Calculated properties

harmonic transition-state theory on optB88-vdW//rev-vdW-DF2 predicts that the reaction Mo(C6H6)(CO)3* → Mo(cyclo[CCHCHCHCHCH])(CO)3* + H* on Mo(110) precovered with 11.4 O per nm² (1.75 nm² cell) (remark: the same calculation in rev-vdW-DF2 missed its lab check on clean surfaces' barriers; the layer has a lower arrangement that the search missed; the layer rearranges into a higher form than its reference, and a lower one may exist; any barrier to entering the layer is left out) has a log10 of the unblocked reaction probability per gas-surface encounter at 300 °C (no blocking by the layer) of -7.9. harmonic transition-state theory on rev-vdW-DF2 gives the reaction SiH(CH3)3* → Si(CH3)3* + H* on Ir(111) precovered with 1.9 hfac per nm² (1.61 nm² cell, hfac: hexafluoroacetylacetonate) (remark: this method missed its lab check on clean surfaces' barriers; any barrier to entering the layer is left out; may be too fast, as any rise to the separated fragments isn't counted) a log10 of the unblocked reaction probability per gas-surface encounter at 300 °C (no blocking by the layer) of -0.8. harmonic transition-state theory on r²SCAN+rVV10//rev-vdW-DF2 gives dissociation of adsorbed Ru(dmbd)(CO)3 into adsorbed Ru(CH3C(CH)C(CH2)CH3)(CO)3 and adsorbed H on Ru(10-15) carrying 5.9 preadsorbed CO per nm² (1.69 nm² cell, dmbd: 2,3-dimethylbutadiene) (remark: the same calculation in rev-vdW-DF2 missed its lab check on clean surfaces' barriers; any barrier to entering the layer is left out; may be too fast, as any rise to the separated fragments isn't counted) a log10 of the unblocked reaction probability per gas-surface encounter at 300 °C (no blocking by the layer) of 0.0. harmonic transition-state theory on RPBE//rev-vdW-DF2 gives the reaction Ti(N(CH3)2)2Cl2* → Ti(N(CH3)2)Cl2* + N(CH3)2* on Al-terminated γ-TiAl(110) precovered with 3.7 CH3CH(CH2)CH3 per nm² (slab cell with a surface area of 1.37 nm²) (remark: the surface itself rearranges; the layer rearranges into a higher form than its reference, and a lower one may exist; may include a further rebuilding of the surface; may be too fast, as any rise to the separated fragments isn't counted) a log10 of the unblocked reaction probability per gas-surface encounter at 300 °C (no blocking by the layer) of -54.2. harmonic transition-state theory on RPBE//rev-vdW-DF2 gives the reaction Ni(dmap)2* → Ni(CH3N(CH3)CH2C(CH3)O)(dmap)* + H* on Al/Ni-terminated NiAl(110) precovered with 4.9 C2H5 per nm² (1.64 nm² cell, dmap: 1-dimethylamino-2-propoxide) (remark: the barrier may be too high, as the path starts above the reactants' lowest state; may be too fast, as any rise to the separated fragments isn't counted) a log10 of the unblocked reaction probability per gas-surface encounter at 300 °C (no blocking by the layer) of -28.6. harmonic transition-state theory on RPBE//rev-vdW-DF2 predicts that SiCl3OH_ad → SiCl3_ad + OH_ad on O-precovered Mo3Si(110) (Si-term., 11.8 O_ad/nm²) (slab cell with a surface area of 1.35 nm²) (remark: the layer has a lower arrangement that the search missed; the surface itself rearranges; only an estimate, as no saddle converged) has a log10 of the unblocked reaction probability per gas-surface encounter at 300 °C (no blocking by the layer) of -26.8. harmonic transition-state theory on r²SCAN+rVV10//rev-vdW-DF2 gives the reaction Rh(EtCp)(cod)* → Rh(cod)* + (EtCp)* on Rh(111) precovered with 10.2 H per nm² (1.57 nm² cell, cod: 1,5-cyclooctadiene) (remark: the same calculation in rev-vdW-DF2 missed its lab check on clean surfaces' barriers; the path may rise further; any barrier to entering the layer is left out; only an estimate, as no saddle converged; the slab's lower magnetic state isn't used; may be too fast, as any rise to the separated fragments isn't counted) a log10 of the unblocked reaction probability per gas-surface encounter at 300 °C (no blocking by the layer) of 0.0. harmonic transition-state theory on optB88-vdW//rev-vdW-DF2 gives the decomposition of TaBr5* to TaBr4* + Br* over aluminum-terminated Al3Ta(110) with preadsorbed hydrogen (17.2 atoms/nm²) (slab cell with a surface area of 1.4 nm²) (remark: the same calculation in rev-vdW-DF2 missed its lab check on clean surfaces' barriers; the saddle has no imaginary mode on a rigid slab; the surface itself rearranges; the layer rearranges into a higher form than its reference, and a lower one may exist; the search may have missed a lower arrangement of the layer; may include a further rebuilding of the surface; any barrier to entering the layer is left out; the saddle is mainly another motion than the bond's breaking; may be too fast, as any rise to the separated fragments isn't counted) a log10 of the unblocked reaction probability per gas-surface encounter at 300 °C (no blocking by the layer) of 0.0. harmonic transition-state theory on optB88-vdW//rev-vdW-DF2 gives the reaction Pt(CH3)3(Cp)* → Pt(cyclo[CCHCHCHCH])(CH3)3* + H* on Si-terminated PtSi(011) (axes b < a < c) precovered with 5.7 I per nm² (slab cell with a surface area of 1.58 nm²) (remark: the same calculation in rev-vdW-DF2 missed its lab check on clean surfaces' barriers; the layer rearranges into a higher form than its reference, and a lower one may exist; may be too fast, as any rise to the separated fragments isn't counted) a log10 of the unblocked reaction probability per gas-surface encounter at 300 °C (no blocking by the layer) of -17.3. harmonic transition-state theory on optB88-vdW//rev-vdW-DF2 predicts that SiH2I2* → SiHI2* + H* on Si-terminated IrSi(011) (b < a < c) with 19.1 Ir nm⁻² preadsorbed (slab cell with a surface area of 1.57 nm²) (remark: the same calculation in rev-vdW-DF2 missed its lab check on clean surfaces' barriers; the saddle has no imaginary mode on a rigid slab; the surface itself rearranges) has a base-10 logarithm of the reactive sticking coefficient at 300 °C of 0.0. harmonic transition-state theory on RPBE//rev-vdW-DF2 gives the elementary step SiH2Cl2* → SiH2Cl* + Cl* on NiSi(111) (Ni/Si termination, CO precoverage 8.6 nm⁻²) (slab cell with a surface area of 1.16 nm²) (remark: the barrier may be too high, as the path starts above the reactants' lowest state; the layer rearranges into a higher form than its reference, and a lower one may exist) a log10 of the unblocked reaction probability per gas-surface encounter at 300 °C (no blocking by the layer) of -42.6. harmonic transition-state theory on optB88-vdW//rev-vdW-DF2 gives SiHCl3* → SiCl3* + H* on Si-terminated RhSi(011) (MnP type, b < a < c) with 10.1 F nm⁻² preadsorbed (slab cell with a surface area of 1.58 nm²) (remark: the same calculation in rev-vdW-DF2 missed its lab check on clean surfaces' barriers; the layer has a lower arrangement that the search missed; the surface itself rearranges; counts from the reactant's rearranged layer; the top may be too high, as its layer is in a higher form than the reactant's; may include a further rebuilding of the surface; any barrier to entering the layer is left out; may be too fast, as any rise to the separated fragments isn't counted) a log10 of the unblocked reaction probability per gas-surface encounter at 300 °C (no blocking by the layer) of -6.2.